Task: estimate the scalar-relativistic MP2 result for an isolated Si⁰–Ga⁰ atom pair (lowest-lying state found, classical elastic scattering, repulsive part of the interaction, vs. relative kinetic energy) (remark: not checked against measurements).
Answer: cross section for momentum transfer at an energy of 100 eV 3.06 Å²

Q: What does LAK on r2SCAN geometries give for an O atom (bonded to 2 Ga and 1 Zn; 3.56 Å from the defect) at an O vacancy holding one H (charge -1; as H on metal; the missing O was bonded to 2 In, 1 Ga and 1 Zn; nearest metals Ga at 1.7 Å, Zn at 2.6 Å, In at 2.6 Å, In at 3.0 Å and Zn at 3.4 Å) in low-density a-InGaZnO4 (ρ = 4.75 g/cm³) (remark: such values missed their lab check; a learned potential made the glass; it may ionize in a larger cell; metals trap two of the electrons, and in HSE06 such forms are almost never as stable as charge +1; includes a lasting rearrangement of the glass)?
A: The nuclear quadrupole coupling constant C_Q of ¹⁷O is 4.44 MHz.

Task: estimate the r²SCAN result for the undissociated 60° dislocation in BP (F-43m) (Burgers vector 1/2⟨110⟩, line along ⟨110⟩, glide plane (111), core structure: glide set, with a 5/7 ring and a single period, dipole array with cores 16 Å apart) (remark: not checked against measurements).
Answer: lowest Voronoi volume change per atom with respect to the bulk, P core -8.8 % and max[(V_Voronoi − V_bulk)/V_bulk] over atoms at the P core 22.4 %

Task: estimate the harmonic transition-state theory on rev-vdW-DF2 result for dissociation of adsorbed cyclo[CCH(O)CHCHCH] into cyclo[CCCH(O)CHCH]* and H* on Ru(10-15) (remark: this method missed its lab check on barriers).
Answer: log10 kf(200 °C) in s⁻¹ 9.0, log10 kf(300 °C) in s⁻¹ 9.8, log10 kf(400 °C) in s⁻¹ 10.3 and log10(k_rev/s⁻¹) at 300 °C, per site at unit coverages 7.0

Task: estimate the r²SCAN result for diffusion of Fe through the fcc Cu lattice (remark: this method missed its lab check).
Answer: sum of migration energy and any defect formation energy 1.94 eV

Q: What does r2SCAN on r2SCAN+rVV10 geometries give for a freestanding (011)-oriented HfO2 thin film 8 cation layers thick, cut from the ferroelectric orthorhombic Pca2_1 phase (clean slab at -3% equibiaxial strain, polar axis along [001]) (remark: not checked against measurements)?
A: The E_bulk(parent crystal, same strain) − E_bulk(monoclinic P21/c, unstrained) is 153.5 meV per cation.

Task: estimate the a collision-limit estimate on CCSD(T)//PBE0-D3(BJ) result for the gas-phase reaction AlMe2(CH2tBu) → AlMe2 + CH2tBu (remark: not checked against measurements).
Answer: log10(k∞,max/s⁻¹) at 200 °C -16.8, log10(k∞,max/s⁻¹) at 300 °C -10.4 and log10(k∞,max/s⁻¹) at 400 °C -6.0

Q: What does ωB97M-V/SMD//B3LYP-D4 give for the aqueous cleavage of the Si-Ge bond of SiH2F-GeH3 (a cluster model of SiGe) by water (3 further explicit waters, in pure water, associative path) (remark: this method missed its lab check; the change with temperature is unreliable; ωB97M-V's barriers for Ge and SiGe are far above those from measured etch rates)?
A: The ΔG‡(80 °C, largest rise from reactants or any earlier minimum) is 78.0 kJ mol⁻¹, the log10(k_Eyring/s⁻¹) per bond at 80 °C in pure water is 1.3, the ΔG‡(160 °C, largest rise from reactants or any earlier minimum) is 92.3 kJ mol⁻¹ and the log10(k_Eyring/s⁻¹) per bond at 160 °C in pure water is 1.8.